[r²SCAN] Rh4Zn3As (space group P4/mmm): theoretical band-gap energy = 0.0 eV